DFT results

CoPdSi₂ in P2₁ was studied in r2SCAN meta-GGA (remark: doubtful: it includes the strain energy of another functional's geometry), where its ΔEf equals -0.31 eV/atom.
Within DFT (PBE), Ta₃MoS₅Se₃ in Cm (remark: doubtful: it includes the strain energy of another functional's geometry) is found to have a ΔEf of -0.95 eV/atom.
Within revPBE, Nb₂WVO₈ in C2/m (remark: not the ground state; doubtful: it includes the strain energy of another functional's geometry) is found to have a ΔEf of -2.30 eV/atom.
Ti4Si3Ge in P2/m was studied in DFT (PBEsol) (remark: doubtful: it includes the strain energy of another functional's geometry), where its ΔEf equals -0.58 eV/atom.
Within DFT (PBEsol), MnCo₂Pd in P4mm (remark: doubtful: it includes the strain energy of another functional's geometry) is found to have a ΔEf of 0.09 eV/atom.
KAuCl₂ in Amm2 was studied in DFT (PBEsol), where its ΔEf equals -0.83 eV/atom.
CoRuPt₂Ni₄ in Pmmm was studied in DFT-LDA, where its ΔEf equals 0.02 eV/atom.
CsRbScTlCl₆ in F4̄3m was studied in PET-MAD-S 1.6 (machine-learned potential), where its ΔEf equals -2.17 eV/atom.
Au₂SiP₂ in Cmcm was studied in DFT (PBEsol) (remark: doubtful: it includes the strain energy of another functional's geometry), where its ΔEf equals 0.13 eV/atom.
PbSiCSn in R3m was studied in rev-vdW-DF2, where its ΔEf equals 0.44 eV/atom.
Within r2SCAN+rVV10, Al₄TeSe₂S in P3m1 is found to have a ΔEf of -0.74 eV/atom.
Ta₂SnS₆ in C2/m was studied in rev-vdW-DF2, where its ΔEf equals -0.98 eV/atom.
Within rSCAN, ZrNb₃O₈ in Pmm2 (remark: doubtful: it includes the strain energy of another functional's geometry) is found to have a ΔEf of -2.74 eV/atom.
Within optB88-vdW, ordered Sc₀.₈In₀.₂N in C2/m (remark: doubtful: it includes the strain energy of another functional's geometry) is found to have a ΔEf of -1.90 eV/atom.
Na₂BaSi₄ in Ima2 was studied in DFT-LDA (remark: doubtful: it includes the strain energy of another functional's geometry), where its ΔEf equals -0.17 eV/atom.
Within AM05, SnZnS₂ in R3̄m (remark: doubtful: it includes the strain energy of another functional's geometry) is found to have a ΔEf of -0.44 eV/atom.
Within SevenNet-l3i5 (machine-learned potential), MgSn₃O₄ in P4mm (remark: doubtful: it includes the strain energy of another functional's geometry) is found to have a ΔEf of -1.50 eV/atom.
Ga₂AlSbAs₂ in Imm2 was studied in DFT (PBE), where its ΔEf equals -0.28 eV/atom.
Within MACE-MPA-0 (machine-learned potential), Mo₂MnFe in P4/mmm is found to have a ΔEf of 0.13 eV/atom.
Within PET-MAD-S 1.6 (machine-learned potential), HfTaC₂ in P4/mmm is found to have a ΔEf of -0.93 eV/atom.
NiFe in C2/m was studied in r2SCAN meta-GGA (remark: doubtful: it includes the strain energy of another functional's geometry), where its ΔEf equals -0.02 eV/atom.
Sr₃ZrTi₂O₉ in P4/mmm was studied in DFT (PBE), where its ΔEf equals -3.16 eV/atom.
Within DFT (PBE), Er3Nd5CoGa3 in P63mc is found to have a ΔEf of -0.35 eV/atom.
Pt₂Pd₃Ge₂V₃ in P3m1 was studied in PET-OMat-S (machine-learned potential), where its ΔEf equals -0.04 eV/atom.